First-principles data

compound  symmetry  case  method  remark  substitution energy [eV]
orthorhombic Ba2Pt3PdGa4  C222, #21  germanium substitutional on gallium (site 3 of 3), 1 of 12 replaced  N12  doubtful: it includes the strain energy of another functional's geometry  0.01